Simulation summary

Formula  Symmetry  Method  Remark  Magnetic moment [μB/atom]
RbCuCrF6  I-4m2  r2SCAN+U  -  0.00
NaIrAl2  Fm-3m  r²SCAN  -  0.00
CoRuSi2  P21  r²SCAN  the magnetic order is undecided  0.00
LiCo5  C2/m  GGA-PBE  -  1.41
BaMnBeAs2  P4/nmm  r2SCAN+rVV10  -  0.00
MgAu2Ga  P63/mmc  r²SCAN  -  0.00
AgCoTiS4  Imma  r²SCAN  -  0.00
MgCoGa2  Pnma  r²SCAN  -  0.00